DFT results

PBEsol on HSE06 geometries predicts that the zinc-hydrogen pair (Zn(Al)–H(i)) in 2H-aluminium nitride (charge -1, spin 1/2, about Cs symmetry, nucleus: Al with 4 N at 1.84 to 1.91 Å, 3.9 Å from the atom with the most spin, mean of 2 alike) (remark: this charge is never the stable one; the isotropic part lacks core polarization) has an isotropic ²⁷Al HFCC of 42.2 MHz and a ²⁷Al dipolar hyperfine coupling b (A∥ = a_iso + 2b) of 3.57 MHz.